Simulation summary

LuTe2 in P4/nmm / r²SCAN+D4 / N(E) within ~0.2 eV of EF: 0.149 states/eV per atom
Mn₄SeTe₃ in P4mm, same cell size and shape as Fe₄SeTe₃ / LAK / N(E) within ~0.2 eV of EF: 0.893 states/eV per atom / spin polarization near the Fermi level: -46.31 % / max. atomic spin moment ms: 2.698 μB
Sn₆GeSi₃ in Cm / PBE+D3 (remark: doubtful) / N(E) within ~0.2 eV of EF: 0.055 states/eV per atom
BiAlPd₄Y₄ in P4/m, +3% [100] uniaxial strain, lateral dimensions fixed / AM05 / N(E) within ~0.2 eV of EF: 0.596 states/eV per atom
ZrSi₄C₃Ge₂ in R3m, at 8 gigapascals / PBE+SOC / N(E) within ~0.2 eV of EF: 0.238 states/eV per atom
PtCoOSe in R3m / DFT-PBE (remark: doubtful) / N(E) within ~0.2 eV of EF: 0.470 states/eV per atom / mean Fermi speed: 2.846 10⁵ m/s
VMoCo₂P₄ in P-6m2, -1.5% [0001] uniaxial strain / rSCAN / N(E) within ~0.2 eV of EF: 0.428 states/eV per atom
GeRuSi in F-43m / DFT-PBEsol / N(E) within ~0.2 eV of EF: 0.765 states/eV per atom / mean Fermi speed: 4.812 10⁵ m/s